According to TASK, Zn on the B site in CrGaB2O6 (space group R-3) (1 in 8) has a total magnetization of the cell of 11 μB and a maximum site-projected spin moment of 3.037 μB.

According to r²SCAN, Ti substituting for La in LaAlWO6 (space group P312) (1 in 6) has a total magnetization of the cell of 1 μB and a maximum site-projected spin moment of 0.637 μB.

According to MGGAC, V_Pr× in Ba2O6PrSb (space group R-3, #148) (40-atom simulation cell) has a total magnetization of the cell of 3 μB and a maximum site-projected spin moment of 1.177 μB.

According to r²SCAN, Zn_Cu× in copper zinc oxide (Cu2ZnO4) (space group C2/c, #15) (28-atom simulation cell) has a total magnetization of the cell of 1 μB and a maximum site-projected spin moment of 0.175 μB.

According to r²SCAN, Lu_Pb in rutile O2Pb (x_Lu = 12.5%) has a total magnetization of the cell of 0.926 μB and a maximum site-projected spin moment of 0.144 μB.

According to LDA, v_H× in HTe2V (space group R3m, #160) (28-atom simulation cell) has a total magnetization of the cell of 0.992 μB and a maximum site-projected spin moment of 0.275 μB.

According to GGA-PBEsol, a neutral C interstitial in Cr8Co (space group I4/mmm) (27-atom cell) (remark: doubtful) has a total magnetization of the cell of 3.796 μB.

According to GGA-PBEsol, V_Cu× (site 1 of 2) in silver copper bismuth fluoride (AgCu2BiF8) (space group I-4, #82) (24-atom simulation cell) (remark: doubtful: the cell isn't fully relaxed) has a total magnetization of the cell of 1 μB and a maximum site-projected spin moment of 0.658 μB.

At the LDA level, Hf_W in alpha-O3W (space group P4/ncc, #130) (1 out of 8) (remark: doubtful: the moment doesn't fit the electron count, so bands are partly filled on this k-mesh) shows a total magnetization of the cell of 0.566 μB and a maximum site-projected spin moment of 0.074 μB.

At the HSE06 level, V_K× in cesium potassium sulfide (CsKS) (space group P4/nmm, #129) (24-atom simulation cell) shows a total magnetization of the cell of 1 μB and a maximum site-projected spin moment of 0.209 μB.

At the r²SCAN level, Hg_Al in silver zinc aluminum sulfide (AgZn2AlS4) (space group I-42m, #121) (1 out of 4) (remark: doubtful) shows a total magnetization of the cell of 0.333 μB and a maximum site-projected spin moment of 0.047 μB.

According to r2SCAN+rVV10, W substituting for Hf in HfO2 (space group P42/nmc) (6.25% W) has a total magnetization of the cell of 2 μB and a maximum site-projected spin moment of 1.117 μB.

At the r²SCAN level, Si_P (10-fold site) in cesium rubidium copper phosphide (Cs3RbCu2P2) (space group Pm, #6) (1 out of 8) shows a total magnetization of the cell of 1 μB and a maximum site-projected spin moment of 0.182 μB.

At the r²SCAN level, As_Si in wurtz-stannite Cu2S4SiZn (1 out of 4) shows a total magnetization of the cell of 1 μB and a maximum site-projected spin moment of 0.134 μB.

According to r²SCAN, Mo_Bi (site 2 of 2) in triclinic BiO4Ta (1 out of 4) has a total magnetization of the cell of 3 μB and a maximum site-projected spin moment of 2.371 μB.

At the rVV10 level, V_B× (site 1 of 5) in Al3B5N5P3 (space group Cm, #8) (32-atom simulation cell) (remark: doubtful: the cell, or its vacuum, may be too small for this result) shows a total magnetization of the cell of 0.500 μB and a maximum site-projected spin moment of 0.102 μB.

At the SCAN level, Re_Ru (next to 5 As and 1 P) in As3PRu2 (space group Pm, #6) (1 out of 8) shows a total magnetization of the cell of 1 μB and a maximum site-projected spin moment of 0.712 μB.

At the TPSSh level, Cu_Hg (next to 4 Te) in Hg2STe2Zn (space group P3m1, #156) (1 out of 8) (remark: doubtful: the k-mesh, or the interpolation on it, may be too coarse) shows a total magnetization of the cell of 0.001 μB and a maximum site-projected spin moment of 0.000 μB.

According to SOGGA, Ni_B in wurtzite BP (1 out of 36) (remark: doubtful: the moment doesn't fit the electron count, so bands are partly filled on this k-mesh) has a total magnetization of the cell of 0.771 μB and a maximum site-projected spin moment of 0.265 μB.

According to r2SCAN+rVV10, C_N in Cl11N3P4 (space group R3, #146) (1 out of 6) has a total magnetization of the cell of 1 μB and a maximum site-projected spin moment of 0.402 μB.

According to r2SCAN+rVV10, Pt_Zn in kesterite Cu2S4SnZn (1 out of 4) (remark: doubtful: the moment doesn't fit the electron count, so bands are partly filled on this k-mesh) has a total magnetization of the cell of 0.594 μB and a maximum site-projected spin moment of 0.181 μB.

At the GGA-PBEsol level, S_O (4-fold site) in B6Co4O13 (space group I-43m, #217) (1 out of 26) (remark: not the ground state) shows a total magnetization of the cell of 24 μB and a maximum site-projected spin moment of 2.474 μB.

At the HSEsol level, Mn_Cr in Ti2CrIr intermetallic (space group P4/mmm, #123) (x_Mn = 25%) (remark: doubtful) shows a total magnetization of the cell of 2.608 μB and a maximum site-projected spin moment of 2.017 μB.

According to GGA-PBEsol, Ga_Sb× (site 1 of 4) in gallium aluminum antimonide (GaAl5Sb6) (space group Pmm2, #25) (48-atom simulation cell) (remark: doubtful) has a total magnetization of the cell of 0.248 μB and a maximum site-projected spin moment of 0.036 μB.

According to LDA, In_Mg in magnesium manganese oxide (Mg2MnO3) (space group C2/m, #12) (1 out of 8) (remark: doubtful) has a total magnetization of the cell of 0.005 μB and a maximum site-projected spin moment of 4.157 μB.

At the HSE06 level, Fe_Sn in IrSn intermetallic (space group P-3m1, #164) (1 out of 18) (remark: doubtful) shows a total magnetization of the cell of 4.623 μB.

According to optPBE-vdW, Li_V (site 1 of 3) in vanadium sulfide (V5S8) (space group C2/m, #12) (1 out of 10) (remark: doubtful: the moment doesn't fit the electron count, so bands are partly filled on this k-mesh) has a total magnetization of the cell of 11.36 μB and a maximum site-projected spin moment of 1.648 μB.

According to r2SCAN+rVV10, Sn substituting for In (4-fold site) in tetragonal InTe (space group I4/mcm) (1 in 16) (remark: doubtful: the moment doesn't fit the electron count, so bands are partly filled on this k-mesh) has a total magnetization of the cell of 0.893 μB and a maximum site-projected spin moment of 0.100 μB.

At the LDA level, a neutral Na-on-Sn antisite (3-fold site) in KNaSn2Cl6 (space group R3) (30-atom cell) (remark: doubtful: the moment doesn't fit the electron count, so bands are partly filled on this k-mesh) shows a total magnetization of the cell of 0.556 μB and a maximum site-projected spin moment of 0.165 μB.

According to BEEF-vdW, Ra_Cs in cesium potassium molybdenum fluoride (Cs2KMoF6) (space group Fm-3m, #225) (1 out of 6) has a total magnetization of the cell of 7.999 μB and a maximum site-projected spin moment of 2.553 μB.

According to r²SCAN, V_Sb× in Cd2O6SbY (space group R3, #146) (40-atom simulation cell) has a total magnetization of the cell of 5 μB and a maximum site-projected spin moment of 0.770 μB.

At the HSE06 level, Sb_Sn in inverse perovskite Ca3OSn (1 out of 8) (remark: doubtful) shows a total magnetization of the cell of 1.002 μB.